DFT results

At the r2SCAN+rVV10 with HSE06 band edges level, a rhombohedral Ni$_{3}$S$_{2}$(01$\bar{1}$2)/trigonal MgCl$_{2}$(0001) Schottky contact (remark: this method failed a lab check: a barrier's change between two metals on one substrate) shows a φ$_{Bn}$ of 2.29 eV and a φ$_{Bp}$ of 4.71 eV. At the DFT-HSE06 level, Al_Si at the NiSi(212)/Si(001) interface (incorporated dose: 1.69x10^14 at/cm2) (remark: a nearly equal site gives another shift; an idealized interface; the same calculation in r2SCAN failed its lab check) shows a Φ$_{Bn}$ of 0.81 eV and a p-type Schottky barrier height of 0.34 eV. At the r2SCAN+rVV10 with HSE06 band edges level, a hexagonal Zr(0001)/trigonal Li$_{2}$CeN$_{2}$(0001) Schottky contact (remark: this method failed a lab check: a barrier's change between two metals on one substrate) shows a φ$_{Bn}$ of 0.89 eV and a φ$_{Bp}$ of 1.79 eV. At the r2SCAN with hybrid band edges level, amorphous Al0.9Si0.1O1.33N0.15 on 4H-SiC (remark: a learned potential made the glass; this method failed a lab check: barrier for electrons) shows a conduction band step from 4H-SiC to Al$_{0.9}$Si$_{0.1}$O$_{1.33}$N$_{0.15}$ of 1.03 eV. At the r2SCAN+rVV10 with HSE06 band edges level, Tb(0001) [P63/mmc]/K2PtCl4(111) [P4/mmm] (remark: this method failed a lab check: a barrier's change between two metals on one substrate; 4f levels left out) shows a φ$_{Bn}$ of 0.53 eV and a φ$_{Bp}$ of 2.54 eV. According to r2SCAN+rVV10 with HSE06 band edges, an Os(0001) coating on Ta$_{2}$O$_{5}$(100) (B-type pentoxide type) has a φ$_{Bn}$ of 1.29 eV. At the r2SCAN with HSE06 band edges level, MgIn in contact with GaN(000$\bar{1}$) (remark: this method failed its lab check) shows a φ$_{Bn}$ of -0.27 eV and a φ$_{Bp}$ of 3.42 eV. According to r2SCAN+rVV10 with HSE06 band edges, a tetragonal BaNb$_{7}$O$_{9}$(001)/cubic PtP$_{2}$(100) Schottky contact (remark: this method failed a lab check: a barrier's change between two metals on one substrate) has a φ$_{Bn}$ of 0.92 eV and a φ$_{Bp}$ of 0.84 eV. According to r2SCAN+rVV10 with HSE06 band edges, Pm-3m ScPt3(100) on I4/mmm Ca4As2O(001) (remark: this method failed a lab check: a barrier's change between two metals on one substrate) has a φ$_{Bn}$ of 0.63 eV and a φ$_{Bp}$ of 1.23 eV. At the r2SCAN+rVV10 with HSE06 band edges level, a CsCl-type ErMg(111)/trigonal CaMg$_{2}$N$_{2}$(0001) Schottky contact (remark: this method failed a lab check: a barrier's change between two metals on one substrate; 4f levels left out) shows a φ$_{Bn}$ of 1.27 eV and a φ$_{Bp}$ of 2.03 eV. According to r2SCAN+rVV10 with HSE06 band edges, a tetragonal Ta$_{2}$Si(101)/monoclinic LuNbO$_{4}$(010) Schottky contact (remark: this method failed a lab check: a barrier's change between two metals on one substrate) has a φ$_{Bn}$ of 0.63 eV and a φ$_{Bp}$ of 4.58 eV. At the r2SCAN with HSE06 band edges level, Ru$_{2}$Si in contact with Si(110), with Te segregated at the interface (remark: this method failed its lab check) shows a φ$_{Bn}$ of 0.28 eV and a φ$_{Bp}$ of 0.84 eV. According to r2SCAN+rVV10 with HSE06 band edges, a hexagonal MnAs(10$\bar{1}$1)/cubic BeS(110) Schottky contact (remark: this method failed a lab check: a barrier's change between two metals on one substrate) has a φ$_{Bn}$ of 1.38 eV and a φ$_{Bp}$ of 2.70 eV. According to r2SCAN with HSE06 band edges, TiTe in contact with 3C-SiC(001) (remark: this method failed its lab check) has a φ$_{Bn}$ of 0.36 eV and a φ$_{Bp}$ of 1.86 eV. At the r2SCAN with HSE06 band edges level, CaAl$_{2}$ in contact with Ga$_{2}$AsSb(001) (remark: this method failed its lab check) shows a φ$_{Bn}$ of -0.06 eV and a φ$_{Bp}$ of 0.47 eV. According to r2SCAN+rVV10 with HSE06 band edges, MoSe$_{2}$ monolayer on a Ni(111) electrode (remark: this method failed a lab check: a barrier's change between two contacts, against spectra) has a φ$_{Bn}$ of 0.796 eV and a φ$_{Bp}$ of 1.009 eV.